HSE06 ΔSCF on r2SCAN+rVV10 geometries predicts that a C atom (bonded to 2 F and C, and to Hf of the surface) of intact adsorbed hexafluorobutadiene on HfO2(-111) (monoclinic, clean surface) (coverage 0.76 per nm²) (remark: not checked against measurements; at best metastable, as a reacted form is lower) has a ΔBE(C 1s) vs. C bonded to 2 F and C in C4F6(g) of -2.84 eV. r2SCAN ΔSCF on HSE06 geometries gives a C atom (bonded to 4 Si at 1.81 to 1.87 Å; 2.8 Å from the defect's centre; 1.5 Å into the 4H-SiC from the interface at the Si face (0001) of 4H-SiC) at interstitial H (charge -1; 0.7 Å into the amorphous SiO2 from the interface at the Si face (0001) of 4H-SiC) in a stack of 4H-SiC substrate with its polar faces covered by nitrided SiO2 (remark: atoms' shifts narrowly missed their lab check; one small model of the interface) a ΔE_B(C 1s) relative to the mean E_B inside the 4H-SiC without the defect of -0.98 eV. PBEsol ΔSCF on r2SCAN+rVV10 geometries gives a C atom (in C6H18N3Si; bonded to 3 H and N; 3.9 Å above the adsorbate-free surface's top heavy atom) of reacted SiH(NMe2)3 (split into C6H18N3Si (on Ta) and H (on Ta)) on adsorbate-free Ta(110) (coverage 0.81 per nm²) (remark: not checked against measurements; other products may be lower) a C 1s CLS (ref.: C bonded to 3 H and N in SiH(NMe2)3 gas, WF of adsorbate-free surface added) of -0.61 eV. HSE06 ΔSCF on r2SCAN+rVV10 geometries predicts that a C atom (in C2H6N; bonded to 3 H and N; one of 2 alike) of reacted Sn(NMe2)4 (split into C6H18FN3Sn (with F from the slab, with no bond to the surface) and C2H6N (on Si)) on Si(100)-(2×1) with two F atoms per dimer, one at each end (coverage 0.85 per nm²) (remark: not checked against measurements; other products may be lower) has a C 1s binding energy shift with respect to C bound to 3 H and one N in gas-phase TDMASn of 0.18 eV. r2SCAN ΔSCF on r2SCAN+rVV10 geometries gives a C atom (in C4F6; bonded to F and 2 C; one of 2 alike) of reacted hexafluorobutadiene (rearranged) on clean anatase-TiO2(101) slab (coverage 0.86 per nm²) (remark: not checked against measurements; other products may be lower) a core-level C 1s binding-energy shift relative to C bonded to 2 C and F in gaseous C4F6 of -0.01 eV, an initial-state part of the C 1s shift (relative to C bonded to 2 C and F in gaseous C4F6) of 1.21 eV and a final-state (screening) part of the C 1s shift (relative to C bonded to 2 C and F in gaseous C4F6) of -1.22 eV. HSE06 ΔSCF on r2SCAN+rVV10 geometries gives a C atom (bonded to 3 H and N; one of 6 alike) of adsorbed HfCp(NMe2)3 (with a ligand detached from its metal) on bare AlN(10-10) (coverage 0.59 per nm²) (remark: not checked against measurements; partly dissociated, with a bond stretched by over 18%; at best metastable, as a reacted form is lower) a C 1s BE shift with respect to C attached to 3 H and one N in the free CpHf(NMe2)3 molecule of 0.03 eV. RPBE ΔSCF on r2SCAN+rVV10 geometries gives a C atom (bonded to 3 H and Al) of intact adsorbed AlMeCl2 on adsorbate-free Ru(0001) (coverage 0.99 per nm²) (remark: not checked against measurements; at best metastable, as a reacted form is lower) a core-level C 1s binding-energy shift (relative to C bonded to 3 H and Al in gaseous AlMeCl2, after adding the adsorbate-free surface's work function) of -2.51 eV. PBEsol ΔSCF on r2SCAN+rVV10 geometries gives a C atom (bonded to H and 2 C, and to W of the surface; C-C 1.45 to 1.46 Å, C-surface W 2.19 Å; one of 2 alike) of intact adsorbed pyridine on bare W(110) (coverage 0.88 per nm²) (remark: not checked against measurements) a core-level C 1s binding-energy shift (relative to C bonded to H and 2 C in gaseous pyridine, the lower in binding energy of 2 such, after adding the adsorbate-free surface's work function) of -1.80 eV. PBEsol ΔSCF on r2SCAN+rVV10 geometries gives a C atom (bonded to 3 H and C) of intact adsorbed AlH3(NEtMe2) on adsorbate-free Cu(111) (coverage 1.14 per nm²) (remark: not checked against measurements; at best metastable, as a reacted form is lower; the hole is probably overscreened in this small cell; a charge-transfer final state, so the main line may lie higher) a core-level C 1s binding-energy shift (relative to C bonded to 3 H and C in gaseous AlH3(NEtMe2), after adding the adsorbate-free surface's work function) of -0.14 eV. PBEsol ΔSCF on r2SCAN+rVV10 geometries predicts that a C atom (bonded to 3 H and Al, and to Ru of the surface) of intact adsorbed AlMe2(OiPr) on bare (110) face of RuAl (coverage 1.00 per nm²) (remark: not checked against measurements; at best metastable, as a reacted form is lower) has a core-level C 1s binding-energy shift (relative to C bonded to 3 H and Al in gaseous AlMe2(OiPr), 1.95 Å from its heavy neighbour, after adding the adsorbate-free surface's work function) of -1.15 eV. r2SCAN ΔSCF on r2SCAN+rVV10 geometries predicts that a C atom (bonded to H and 2 C; one of 5 alike) of intact adsorbed aniline on clean α-Al2O3(0001) (coverage 0.73 per nm²) (remark: not checked against measurements) has a core-level C 1s binding-energy shift relative to C bonded to H and 2 C in gaseous aniline, a mean over 5 such atoms of 0.81 eV, an initial-state part of the C 1s shift (relative to C bonded to H and 2 C in gaseous aniline, a mean over 5 such atoms) of 1.65 eV and a final-state (screening) part of the C 1s shift (relative to C bonded to H and 2 C in gaseous aniline, a mean over 5 such atoms) of -0.84 eV. RPBE ΔSCF on r2SCAN+rVV10 geometries gives a C atom (bonded to 3 H and N; one of 9 alike) of intact adsorbed Ta(NMe2)5 on adsorbate-free Rh(111) (coverage 1.01 per nm²) (remark: not checked against measurements; at best metastable, as a reacted form is lower; the hole is probably overscreened in this small cell; a charge-transfer final state, so the main line may lie higher) a C 1s XPS chemical shift vs. C bonded to 3 H and N in gas-phase Ta[N(CH3)2]5 (adsorbate-free surface work function added) of 0.03 eV. PBEsol ΔSCF on HSE06 geometries gives a C atom (bonded to 4 Si at 1.86 to 1.91 Å; 2.2 Å from the defect's centre; 3.9 Å into the 4H-SiC from the interface at the Si face (0001) of 4H-SiC) at interstitial H (charge -1; 5.2 Å into the 4H-SiC from the interface at the Si face (0001) of 4H-SiC) in a stack of Al2O3 on (0001) 4H-SiC (remark: atoms' shifts narrowly missed their lab check; one small model of the interface) a C 1s binding energy shift with respect to the same atom without the defect of -0.58 eV, an initial-state contribution to the C 1s core-level shift relative to the same atom without the defect of -0.57 eV and a final-state term of ΔE_B(C 1s) relative to the same atom in the defect-free model of -0.01 eV. PBEsol ΔSCF on r2SCAN+rVV10 geometries gives a C atom (in C2H5; bonded to 3 H and C; one of 2 alike) of the adsorbed product of the step ZnEt* → Zn* + Et* (earlier: ZnEt2 dissociates at its bond to Et) on unpassivated germanium (100) in the p(2×2) tilted-dimer structure (coverage 0.78 per nm²) (remark: not checked against measurements; the product may have lower forms) a C 1s chemical shift with respect to C bonded to 3 H and C in diethylzinc vapor of -0.98 eV. PBEsol ΔSCF on r2SCAN geometries predicts that substitutional Al on the Zr site next to substitutional C on the O site (AlZr–CO) in monoclinic zirconium(IV) oxide (space group P21/c, no. 14) (charge +3, on the O site with 3 Zr at 2.05 to 2.16 Å, atom: C with 2 O at 1.27 to 1.32 Å and 1 Al at 1.94 Å, part of the defect) (remark: such values missed their lab check; less sure, as charge may have moved towards the hole) has a C 1s core-level shift with respect to the carbon interstitial in the +4 charge state of -3.23 eV. HSE06 ΔSCF on r2SCAN+rVV10 geometries gives a C atom (bonded to 3 H and C; 0.4 Å below the adsorbate-free surface's top heavy atom; one of 2 alike) of intact adsorbed AlEt3 on dried amorphous SiO2, with strained, exposed Si and 1.4 free OH per nm² (coverage 0.69 per nm²) (remark: not checked against measurements; one small patch, and a learned potential made the glass; the surface is metastable, as it has a lower form; at best metastable, as a reacted form is lower) a carbon 1s core-electron binding energy shift (ΔCEBE) relative to the C site bonded to 3 H and one C in gaseous Al(C2H5)3 of -0.78 eV. CCSD(T) with a fixed core hole on r2SCAN+rVV10 geometries gives a C atom (bonded to 3 H and C; one of 2 alike) of gaseous ethane (C2H6) (isolated molecule) a XPS chemical shift of C 1s vs. C bonded to 4 H in CH4(g) of -0.14 eV. r2SCAN ΔSCF on r2SCAN+rVV10 geometries predicts that a C atom (in C6H17N2OZr; bonded to 2 H, N and C; one of 2 alike) of the adsorbed product of the step O-Zr(NEtMe)3* + H2O → O-Zr(NEtMe)2(OH)* + HNEtMe (earlier: Zr(NEtMe)4 binds at O-H and loses NEtMe as HNEtMe) on (0001) face of hexagonal-phase La2O3 after hydroxylation, with OH at an areal density of 10.0 nm⁻² (coverage 0.83 per nm²) (remark: not checked against measurements; one of several forms of this termination; the surface is metastable, as it has a lower form; the product may have lower forms; a little less sure, as it converged slowly) has a C 1s binding energy shift relative to the C bonded to 2 H, N and C in Zr(NEtMe)4 vapor of -1.31 eV and a final-state (screening) part of the C 1s shift (relative to C bonded to 2 H, N and C in gaseous Zr(NEtMe)4) of -0.87 eV. r2SCAN ΔSCF gives Be on C's site next to Sn on C's site in C (space group Fd-3m) (charge 0, atom: C with 3 C at 1.52 to 1.56 Å, 1 Be at 1.66 Å and 1 Sn at 2.30 Å, 1.7 Å from the defect) (remark: such values missed their lab check; one k-point can split like atoms by about 0.3 eV) a C 1s core-level shift relative to the perfect crystal of -1.21 eV, a C 1s initial-state CLS vs. defect-free bulk of -1.03 eV and a final-state contribution to the C 1s core-level shift relative to the perfect crystal of -0.18 eV. HSE06 ΔSCF on r2SCAN+rVV10 geometries gives a C atom (bonded to 3 H and Si; one of 3 alike) of intact adsorbed SiMe3(NMe2) on bare (110) face of In0.5Ga0.5As (coverage 0.69 per nm²) (remark: not checked against measurements; the alloy is an ordered stand-in) a binding-energy offset of the C 1s XPS peak from that of C bonded to 3 H and one Si in gas-phase N-(trimethylsilyl)dimethylamine of -0.22 eV. PBEsol ΔSCF on r2SCAN+rVV10 geometries gives a C atom (in C2H5OZn; bonded to 2 H, O and C) of the adsorbed product of the step O-ZnEt* + N2O → O-Zn(OEt)* + N2 (earlier: ZnEt2 binds at O-H and loses Et as C2H6) on hydroxylated (0001) surface of wurtzite ZnO with 5.6 bridging OH groups per nm² (coverage 0.92 per nm²) (remark: not checked against measurements; the slab has an unscreened polarization field; the product may have lower forms) a C 1s chemical shift with respect to C bonded to 3 H and C in diethylzinc vapor of -1.16 eV. r2SCAN ΔSCF on r2SCAN+rVV10 geometries predicts that a C atom (bonded to 3 H and C; one of 2 alike) of intact adsorbed acetone on a-Si2N2O with 1.7 NH2/nm², 3.4 OH/nm² and 3.4 NH/nm² (coverage 0.85 per nm²) (remark: not checked against measurements; one small patch, and a learned potential made the glass; the surface is metastable, as it has a lower form) has a carbon 1s binding-energy shift relative to gas-phase acetone C bonded to 3 H and C of -1.20 eV, an initial-state part of the C 1s shift (relative to C bonded to 3 H and C in gaseous acetone) of -0.04 eV and a final-state (screening) part of the C 1s shift (relative to C bonded to 3 H and C in gaseous acetone) of -1.16 eV. r2SCAN ΔSCF on r2SCAN+rVV10 geometries gives a C atom (bonded to O and Ru, and to 3 Mo of the surface; one of 2 alike) of intact adsorbed tricarbonyl(1,3-cyclohexadiene)ruthenium on p(2×1)-O/Mo(110) (0.5 ML, threefold hollow) (coverage 0.89 per nm²) (remark: not checked against measurements; a bond of the surface opens) a core-level C 1s binding-energy shift (relative to C bonded to O and Ru in gaseous Ru(chd)(CO)3, after adding the adsorbate-free surface's work function) of -3.27 eV, an initial-state part of the C 1s shift (relative to C bonded to O and Ru in gaseous Ru(chd)(CO)3, after adding the adsorbate-free surface's work function) of 0.22 eV and a final-state (screening) part of the C 1s shift (relative to C bonded to O and Ru in gaseous Ru(chd)(CO)3, after adding the adsorbate-free surface's work function) of -3.49 eV. PBEsol ΔSCF on r2SCAN+rVV10 geometries predicts that a C atom (bonded to 3 F and C; one of 2 alike) of intact adsorbed hexafluoroacetylacetone (enol) on bare (110) face of NiAl (coverage 1.08 per nm²) (remark: not checked against measurements) has a core-level C 1s binding-energy shift (relative to C bonded to 3 F and C in gaseous Hhfac, a mean over 2 such atoms, after adding the adsorbate-free surface's work function) of -2.52 eV. r2SCAN ΔSCF predicts that substitutional Be on the B site next to substitutional C on the B site (BeB–CB) in cubic boron nitride (charge 0, atom: C with 4 N at 1.46 to 1.52 Å, part of the defect) (remark: such values missed their lab check) has a C 1s core-level shift with respect to C_N in the -1 charge state of 8.92 eV, a C 1s BE shift due to initial-state effects, relative to the C-on-N defect at q = -1 of 9.16 eV and a final-state screening term in ΔE_B(C 1s) relative to C_N(q = -1) of -0.24 eV. r2SCAN ΔSCF on r2SCAN+rVV10 geometries gives a C atom (bonded to H, 2 C and Ir; one of 5 alike) of intact adsorbed (1,5-cyclooctadiene)(ethylcyclopentadienyl)iridium on adsorbate-free Ir(111) (coverage 0.63 per nm²) (remark: not checked against measurements; partly dissociated, with a bond stretched by over 18%) a core-level C 1s binding-energy shift (relative to C bonded to H, 2 C and Ir in gaseous Ir(EtCp)(cod), a mean over 5 such atoms, after adding the adsorbate-free surface's work function) of -0.51 eV, an initial-state part of the C 1s shift (relative to C bonded to H, 2 C and Ir in gaseous Ir(EtCp)(cod), a mean over 5 such atoms, after adding the adsorbate-free surface's work function) of 1.88 eV and a final-state (screening) part of the C 1s shift (relative to C bonded to H, 2 C and Ir in gaseous Ir(EtCp)(cod), a mean over 5 such atoms, after adding the adsorbate-free surface's work function) of -2.39 eV. HSE06 ΔSCF on r2SCAN+rVV10 geometries predicts that a C atom (in C4H10AlO; bonded to 3 H and C; one of 2 alike) of the adsorbed product of the step O-H* + AlMe2(OiPr) → O-AlMe(OiPr)* + CH4 on hydroxylated (010) surface of β-Ga2O3 with OH densities of 5.8 nm⁻² (terminal) and 5.8 nm⁻² (bridging) (coverage 0.73 per nm²) (remark: not checked against measurements; the product may have lower forms) has a carbon 1s core-electron binding energy shift (ΔCEBE) relative to C bonded to 3 H and one C in gaseous (CH3)2AlOCH(CH3)2 of -0.55 eV. r2SCAN ΔSCF on r2SCAN+rVV10 geometries gives a C atom (in C4H9S; bonded to 2 H, C and S) of reacted BuSH (split into C4H9S (on Si) and H (on Si)) on pristine NiSi(010) in the Pnma setting with b as the smallest lattice parameter (coverage 0.89 per nm²) (remark: not checked against measurements; the thin slab distorts; the surface is metastable, as it has a lower form; other products may be lower) a core-level C 1s binding-energy shift (relative to C bonded to 2 H, C and S in gaseous BuSH, after adding the adsorbate-free surface's work function) of -1.67 eV, an initial-state part of the C 1s shift (relative to C bonded to 2 H, C and S in gaseous BuSH, after adding the adsorbate-free surface's work function) of 1.02 eV and a final-state (screening) part of the C 1s shift (relative to C bonded to 2 H, C and S in gaseous BuSH, after adding the adsorbate-free surface's work function) of -2.69 eV. PBEsol ΔSCF on r2SCAN+rVV10 geometries gives a C atom (in C2H5Zn; bonded to 3 H and C) of the adsorbed product of the step O-H* + ZnEt2 → O-ZnEt* + C2H6 on rutile SnO2(110) bearing terminal and bridging OH at 4.7 and 4.7 nm⁻² respectively (coverage 0.78 per nm²) (remark: not checked against measurements; the product may have lower forms) a C 1s chemical shift with respect to C bonded to 3 H and C in diethylzinc vapor of -0.93 eV.